Q: What does vdW-DF-cx give for SrCaNI [No. 164] (-1% biaxial strain in the (0001) plane)?
A: The energy relative to the unstrained cell is 1.954 meV/atom and the mean in-plane stress, positive in tension is -1.252 GPa.

Task: estimate the r²SCAN result for BaMgAsBr [No. 129] (+1% biaxial strain in the (110) plane).
Answer: energy relative to the unstrained cell 1.305 meV/atom and mean in-plane stress, positive in tension 0.699 GPa

Task: estimate the rigid-ion Morse (force field) result for ordered Sn<sub>0.5</sub>Si<sub>0.5</sub>O<sub>2</sub> [No. 82] (-3.6% uniaxial strain along [100], other dimensions held) (remark: doubtful).
Answer: energy relative to the unstrained cell 9.796 meV/atom and uniaxial stress, positive in tension -2.877 GPa

Task: estimate the PBEsol result for B<sub>2</sub>PSb [No. 160] (+2% uniaxial strain along [11-20], other dimensions held).
Answer: energy relative to the unstrained cell 4.891 meV/atom and uniaxial stress, positive in tension 5.234 GPa